Computed values

r2SCAN+rVV10 predicts that the (100) surface plane of monoclinic Cs₃AlP₂ in P2₁/c (outermost layer Cs, subsurface Cs) (remark: The ionisation energy lies outside the usual range, so it may be wrong) has a mean surface energy of 0.33 J/m², an empty surface states below conduction bottom of 0.37 eV and a mean tensile surface stress averaged over directions of 0.3 N/m. r²SCAN predicts that the (103) surface plane of tetragonal CaMnIrGe₂ in I-4m2 (outermost layer a half layer of Mn, subsurface Ir and, on the other side, outermost layer a half layer of Mn, subsurface Ge) has a mean surface energy of 1.15 J/m² and a mean tensile surface stress averaged over directions of 0.4 N/m. r²SCAN predicts that the (110) surface of FeCoSn4 in I422 (ending in 2 Sn over Sn and FeCo and, on the other side, ending in Sn over FeCo) has a mean surface energy of 0.65 J/m² and a mean tensile surface stress averaged over directions of 1.7 N/m. r²SCAN gives the (001) surface of Ni3Ge in I4/mmm (ending in NiGe over 2 Ni and, on the other side, ending in 2 Ni over NiGe) a mean surface energy of 2.13 J/m² and a mean tensile surface stress averaged over directions of 2.7 N/m. r²SCAN gives the (210) surface plane of tetragonal Ta₃Ru₅B₂ in P4/mbm (outermost layer Ru₂B₂, subsurface Ru and, on the other side, outermost layer Ta, subsurface Ta and TaRu₃) a mean surface energy of 3.25 J/m² and a mean tensile surface stress averaged over directions of 2.1 N/m. r²SCAN predicts that the (110) surface plane of filled skutterudite BaRu₄Sb₁₂ (outermost layer 2 Sb, subsurface Ru₂Sb₂ and, on the other side, outermost layer Sb, subsurface 2 Sb) has a mean surface energy of 0.98 J/m² and a mean tensile surface stress averaged over directions of 0.0 N/m. r²SCAN predicts that the (110) surface of Zr3Au2Al in Fd-3m (ending in half a plane of Au over 2 Zr and, on the other side, ending in half a plane of Au over Zr2Au2Al) has a mean surface energy of 1.83 J/m² and a mean tensile surface stress averaged over directions of 2.0 N/m. r²SCAN predicts that the (111) surface plane of cubic Ca₂BiO₄ in Fd-3m (outermost layer 1.5 O (out of 4 O), subsurface Bi and, on the other side, outermost layer 2.5 O (out of 4 O), subsurface 3 Ca) has a mean surface energy of 0.88 J/m² and a mean tensile surface stress averaged over directions of -0.3 N/m. r²SCAN gives the (111) surface of NiSi64 in P-43m (ending in 16 Si over 16 Si, 16 Si, 16 Si and Ni and, on the other side, ending in Ni over 16 Si) a mean surface energy of 1.65 J/m² and a mean tensile surface stress averaged over directions of 0.2 N/m. r²SCAN predicts that the (001) surface plane of tetragonal ZrTiNi₂Cu₂Al₂ in P-4m2 (outermost layer ZrAl, subsurface NiCu and, on the other side, outermost layer NiCu, subsurface TiAl) has a mean surface energy of 2.12 J/m² and a mean tensile surface stress averaged over directions of 3.2 N/m. r²SCAN gives the (100) surface of MnB4 in Pnnm (ending in B over B and B and, on the other side, ending in Mn over B) a mean surface energy of 3.18 J/m² and a mean tensile surface stress averaged over directions of 0.9 N/m. r²SCAN gives the (100) surface plane of cubic Ti₃AlC₄ in Pm-3m (outermost layer Ti₂C₂, subsurface TiAlC₂ and, on the other side, outermost layer TiAlC₂, subsurface Ti₂C₂) a mean surface energy of 1.61 J/m² and a mean tensile surface stress averaged over directions of 3.9 N/m. r²SCAN predicts that the (10-11) surface plane of hexagonal NdPt₅ in P6/mmm (outermost layer Pt, subsurface Pt and NdPt₂ and, on the other side, outermost layer Pt, subsurface NdPt₂) has a mean surface energy of 1.87 J/m² and a mean tensile surface stress averaged over directions of 1.8 N/m. r²SCAN gives the (100) surface plane of double perovskite Ba₂MgUO₆ (outermost layer Ba₂O₂, subsurface MgUO₄ and, on the other side, outermost layer MgUO₄, subsurface Ba₂O₂) a mean surface energy of 1.07 J/m², a filled surface states above valence top of 1.08 eV, an empty surface states below conduction bottom of 0.25 eV and a mean tensile surface stress averaged over directions of 2.3 N/m. r²SCAN predicts that the (001) surface plane of tetragonal barium bismuth tantalate (BaBi₂Ta₂O₉) in I4/mmm (outermost layer 2 O, subsurface Ta and, on the other side, outermost layer BaO, subsurface 2 O) has a mean surface energy of 1.04 J/m², a filled surface states above valence top of 0.92 eV, an empty surface states below conduction bottom of 0.14 eV and a mean tensile surface stress averaged over directions of 3.7 N/m. r²SCAN gives the (010) surface plane of orthorhombic Sr₂Pd₂Al in Fdd2 (outermost layer Al, subsurface Sr and, on the other side, outermost layer Sr, subsurface Pd) a mean surface energy of 0.96 J/m² and a mean tensile surface stress averaged over directions of 1.0 N/m. r²SCAN gives the (001) surface plane of tetragonal URhGa₅ in P4/mmm (outermost layer 2 Ga, subsurface Rh and, on the other side, outermost layer UGa, subsurface 2 Ga) a mean surface energy of 1.25 J/m² and a mean tensile surface stress averaged over directions of 1.2 N/m. r²SCAN predicts that the (110) surface plane of filled skutterudite UFe₄P₁₂ (outermost layer a half layer of P, subsurface Fe₂P₂ and, on the other side, outermost layer a half layer of P, subsurface P) has a mean surface energy of 1.82 J/m², a filled surface states above valence top of 0.13 eV, an empty surface states below conduction bottom of 0.11 eV and a mean tensile surface stress averaged over directions of -0.2 N/m. r²SCAN predicts that the (111) surface plane of zinc-blende indium nitride (outermost layer N, subsurface In and, on the other side, outermost layer In, subsurface N) has a mean surface energy of 2.17 J/m² and a mean tensile surface stress averaged over directions of -1.1 N/m. r2SCAN+U gives the (110) surface plane of tetragonal MnTi₂O₄ in I4₁/a (outermost layer O, subsurface Ti₂O₂ and, on the other side, outermost layer Mn, subsurface O) a mean surface energy of 1.24 J/m² and a mean tensile surface stress averaged over directions of 1.1 N/m. r²SCAN predicts that the (001) surface of tetragonal Mo2B in I4/mcm (ending in 2 Mo over B and, on the other side, ending in B over 2 Mo) has a mean surface energy of 3.04 J/m² and a mean tensile surface stress averaged over directions of 1.6 N/m. r²SCAN gives the (001) surface of Rh3Ga5 in P-1 (ending in half a plane of Ga over RhGa and, on the other side, ending in half a plane of Ga over Rh) a mean surface energy of 1.47 J/m² and a mean tensile surface stress averaged over directions of 1.6 N/m. r²SCAN predicts that the (101) surface plane of tetragonal Ti₂Ag in I4/mmm (outermost layer Ag, subsurface Ti and, on the other side, outermost layer Ti, subsurface Ti) has a mean surface energy of 2.09 J/m² and a mean tensile surface stress averaged over directions of 1.9 N/m. r²SCAN predicts that the (10-11) surface plane of trigonal Ba₆PdAg in P-31c (outermost layer Ba, subsurface Ba, Ba, Ag and Pd and, on the other side, outermost layer Ba, subsurface Ba, Ba and Pd) has a mean surface energy of 0.41 J/m² and a mean tensile surface stress averaged over directions of 0.2 N/m.